Calculated properties

Calculations on Li6B3Sb (space group C2/m, no. 12) with r²SCAN yield a spin polarization P of the electric current (P < 0 for minority spin) of 0.0 %.
Calculations on Ta2RuPd2 (space group Immm, no. 71) with GGA-PBE yield a spin polarization P of the electric current (P < 0 for minority spin) of 0.0 %.
Calculations on Mo2SbS2 (space group P21/m, no. 11) with r²SCAN yield a spin polarization P of the electric current (P < 0 for minority spin) of 0.0 %.
Calculations on Ca5Ga6As2 (space group R-3m, no. 166) with r²SCAN yield a spin polarization P of the electric current (P < 0 for minority spin) of 0.0 %, a smallest principal value of the plasma frequency tensor of 0.27 eV, a largest principal value of the plasma frequency tensor of 1.69 eV, a ρ_0λ of 131.9 10⁻¹⁶ Ω m², a ρ_0λ along the optimal transport axis of 89.1 10⁻¹⁶ Ω m² and a square root of the Fermi-surface average of v_F² of 4.68 10⁵ m/s.
Calculations on CsY3Zn4Te2 (space group R-3m, no. 166) with r²SCAN yield a spin polarization P of the electric current (P < 0 for minority spin) of 0.0 %, a smallest principal value of the plasma frequency tensor of 0.33 eV, a largest principal value of the plasma frequency tensor of 2.62 eV, a ρ_0λ of 46.3 10⁻¹⁶ Ω m², a ρ_0λ along the optimal transport axis of 31.3 10⁻¹⁶ Ω m² and a square root of the Fermi-surface average of v_F² of 3.64 10⁵ m/s.
Calculations on CsW4S8 (space group P-1) with r2SCAN+rVV10 yield a spin polarization P of the electric current (P < 0 for minority spin) of 0.0 %, a square root of the Fermi-surface average of v_F² of 4.46 10⁵ m/s, a smallest principal value of the plasma frequency tensor of 0.15 eV, a ρ_0λ of 93.1 10⁻¹⁶ Ω m², a ρ_0λ along the optimal transport axis of 32.1 10⁻¹⁶ Ω m² and a maximum Drude plasma frequency of 2.65 eV.
Calculations on Lu2Ir2Ge (space group Immm, no. 71) with r2SCAN+rVV10 yield a spin polarization P of the electric current (P < 0 for minority spin) of 0.0 %, a square root of the Fermi-surface average of v_F² of 5.29 10⁵ m/s, a smallest principal value of the plasma frequency tensor of 3.44 eV, a ρ_0λ of 13.6 10⁻¹⁶ Ω m², a ρ_0λ along the optimal transport axis of 8.6 10⁻¹⁶ Ω m² and a worst-axis ρλ product of 24.1 10⁻¹⁶ Ω m².
With r²SCAN, we obtain for Sc2FeH2 (space group I4/mmm, no. 139) a spin polarization P of the electric current (P < 0 for minority spin) of 0.0 %, a smallest principal value of the plasma frequency tensor of 0.79 eV, a largest principal value of the plasma frequency tensor of 4.20 eV, a ρ_0λ of 13.2 10⁻¹⁶ Ω m², a ρ_0λ along the optimal transport axis of 9.0 10⁻¹⁶ Ω m² and a worst-axis ρλ product of 161.4 10⁻¹⁶ Ω m².
With r²SCAN, we obtain for NaMo6S8 (space group R-3, no. 148) a spin polarization P of the electric current (P < 0 for minority spin) of 0.0 %, a smallest principal value of the plasma frequency tensor of 1.64 eV, a largest principal value of the plasma frequency tensor of 2.07 eV, a ρ_0λ of 33.4 10⁻¹⁶ Ω m², a ρ_0λ along the optimal transport axis of 25.9 10⁻¹⁶ Ω m² and a worst-axis ρλ product of 39.1 10⁻¹⁶ Ω m².
With r²SCAN, we obtain for TaAlB4 (space group P6/mmm, no. 191) a spin polarization P of the electric current (P < 0 for minority spin) of 0.0 %, a smallest principal value of the plasma frequency tensor of 4.29 eV, a largest principal value of the plasma frequency tensor of 5.20 eV, a ρ_0λ of 18.0 10⁻¹⁶ Ω m², a ρ_0λ along the optimal transport axis of 16.4 10⁻¹⁶ Ω m² and a worst-axis ρλ product of 22.7 10⁻¹⁶ Ω m².
With r2SCAN+rVV10, we obtain for Sr3Ge2N2 (space group P21/m, no. 11) a spin polarization P of the electric current (P < 0 for minority spin) of 0.0 %, a square root of the Fermi-surface average of v_F² of 5.46 10⁵ m/s, a smallest principal value of the plasma frequency tensor of 0.51 eV, a ρ_0λ of 50.4 10⁻¹⁶ Ω m², a ρ_0λ along the optimal transport axis of 17.5 10⁻¹⁶ Ω m² and a maximum Drude plasma frequency of 3.91 eV.
With r²SCAN, we obtain for NbNi2Si2 (space group I4/mmm, no. 139) a spin polarization P of the electric current (P < 0 for minority spin) of 0.0 %, a smallest principal value of the plasma frequency tensor of 3.35 eV, a largest principal value of the plasma frequency tensor of 4.32 eV, a ρ_0λ of 14.0 10⁻¹⁶ Ω m², a ρ_0λ along the optimal transport axis of 11.6 10⁻¹⁶ Ω m² and a worst-axis ρλ product of 15.7 10⁻¹⁶ Ω m².
Calculations on YIr2 (space group P63/mmc, no. 194) with r²SCAN yield a spin polarization P of the electric current (P < 0 for minority spin) of 0.0 %, a smallest principal value of the plasma frequency tensor of 1.46 eV, a largest principal value of the plasma frequency tensor of 2.20 eV, a ρ_0λ of 55.4 10⁻¹⁶ Ω m², a ρ_0λ along the optimal transport axis of 37.7 10⁻¹⁶ Ω m² and a worst-axis ρλ product of 72.5 10⁻¹⁶ Ω m².
Calculations on Sc8B2C3 (space group R-3m, no. 166) with r²SCAN yield a spin polarization P of the electric current (P < 0 for minority spin) of 9 %, a smallest principal value of the plasma frequency tensor of 0.47 eV, a largest principal value of the plasma frequency tensor of 2.97 eV, a ρ_0λ of 24.5 10⁻¹⁶ Ω m², a ρ_0λ along the optimal transport axis of 16.6 10⁻¹⁶ Ω m² and a worst-axis ρλ product of 495.5 10⁻¹⁶ Ω m².
With r2SCAN+rVV10, we obtain for Ho2Sb3Te (space group P4mm, no. 99) a spin polarization P of the electric current (P < 0 for minority spin) of 0.0 %, a square root of the Fermi-surface average of v_F² of 6.34 10⁵ m/s, a smallest principal value of the plasma frequency tensor of 2.26 eV, a ρ_0λ of 19.1 10⁻¹⁶ Ω m², a ρ_0λ along the optimal transport axis of 14.5 10⁻¹⁶ Ω m² and a worst-axis ρλ product of 52.8 10⁻¹⁶ Ω m².
With r²SCAN, we obtain for Chevrel phase LiMo6S8 a spin polarization P of the electric current (P < 0 for minority spin) of 0.0 %, a smallest principal value of the plasma frequency tensor of 1.69 eV, a largest principal value of the plasma frequency tensor of 2.01 eV, a ρ_0λ of 33.7 10⁻¹⁶ Ω m², a ρ_0λ along the optimal transport axis of 28.0 10⁻¹⁶ Ω m² and a worst-axis ρλ product of 37.5 10⁻¹⁶ Ω m².
With r2SCAN+rVV10, we obtain for NaMo3Te9 (space group Cm) a spin polarization P of the electric current (P < 0 for minority spin) of 0.0 %, a square root of the Fermi-surface average of v_F² of 3.69 10⁵ m/s, a smallest principal value of the plasma frequency tensor of 0.91 eV, a ρ_0λ of 61.8 10⁻¹⁶ Ω m², a ρ_0λ along the optimal transport axis of 35.5 10⁻¹⁶ Ω m² and a worst-axis ρλ product of 143.4 10⁻¹⁶ Ω m².
With r²SCAN, we obtain for TiAu4 (space group I4/m, no. 87) a spin polarization P of the electric current (P < 0 for minority spin) of -1 %, a smallest principal value of the plasma frequency tensor of 2.55 eV, a largest principal value of the plasma frequency tensor of 3.23 eV, a ρ_0λ of 25.7 10⁻¹⁶ Ω m², a ρ_0λ along the optimal transport axis of 18.7 10⁻¹⁶ Ω m² and a worst-axis ρλ product of 31.5 10⁻¹⁶ Ω m².
With r²SCAN, we obtain for CuRuO2 (space group R-3m, no. 166) a spin polarization P of the electric current (P < 0 for minority spin) of -100 %, a smallest principal value of the plasma frequency tensor of 0.98 eV, a largest principal value of the plasma frequency tensor of 3.29 eV, a ρ_0λ of 21.6 10⁻¹⁶ Ω m², a ρ_0λ along the optimal transport axis of 15.0 10⁻¹⁶ Ω m² and a worst-axis ρλ product of 177.1 10⁻¹⁶ Ω m².
Calculations on HoMo6Se8 (space group R-3) with r2SCAN+rVV10 yield a spin polarization P of the electric current (P < 0 for minority spin) of 0.0 %, a square root of the Fermi-surface average of v_F² of 1.67 10⁵ m/s, a smallest principal value of the plasma frequency tensor of 0.91 eV, a ρ_0λ of 50.0 10⁻¹⁶ Ω m², a ρ_0λ along the optimal transport axis of 24.7 10⁻¹⁶ Ω m² and a worst-axis ρλ product of 102.3 10⁻¹⁶ Ω m².
Calculations on La2TeI2 (space group P-3m1, no. 164) with r2SCAN+rVV10 yield a spin polarization P of the electric current (P < 0 for minority spin) of 0.0 %, a square root of the Fermi-surface average of v_F² of 4.43 10⁵ m/s, a smallest principal value of the plasma frequency tensor of 0.38 eV, a ρ_0λ of 33.7 10⁻¹⁶ Ω m², a ρ_0λ along the optimal transport axis of 22.6 10⁻¹⁶ Ω m² and a largest principal value of the plasma frequency tensor of 3.25 eV.
Calculations on Ti8CO4 (space group P-4m2) with r2SCAN+rVV10 yield a spin polarization P of the electric current (P < 0 for minority spin) of 0.0 %, a square root of the Fermi-surface average of v_F² of 1.73 10⁵ m/s, a smallest principal value of the plasma frequency tensor of 2.22 eV, a ρ_0λ of 19.3 10⁻¹⁶ Ω m², a ρ_0λ along the optimal transport axis of 18.8 10⁻¹⁶ Ω m² and a worst-axis ρλ product of 19.5 10⁻¹⁶ Ω m².
Calculations on CuTa2Se5 (space group Cmcm) with r2SCAN+rVV10 yield a spin polarization P of the electric current (P < 0 for minority spin) of 0.0 %, a square root of the Fermi-surface average of v_F² of 3.46 10⁵ m/s, a smallest principal value of the plasma frequency tensor of 0.50 eV, a ρ_0λ of 30.5 10⁻¹⁶ Ω m², a ρ_0λ along the optimal transport axis of 13.2 10⁻¹⁶ Ω m² and a worst-axis ρλ product of 451.4 10⁻¹⁶ Ω m².
With r2SCAN+rVV10, we obtain for Li5Al6H2F2 (space group R-3m) a spin polarization P of the electric current (P < 0 for minority spin) of 0.0 %, a square root of the Fermi-surface average of v_F² of 9.83 10⁵ m/s, a ρ_0λ of 17.0 10⁻¹⁶ Ω m², a ρ_0λ along the optimal transport axis of 11.3 10⁻¹⁶ Ω m², a largest principal value of the plasma frequency tensor of 6.94 eV and a plasma frequency spread Δω_p (max − min) of 6.82 eV.